Simulation summary

crystal	symmetry	method	average volume per atom [A^3/atom]
NbWO5	Amm2	GGA-PBEsol	13.5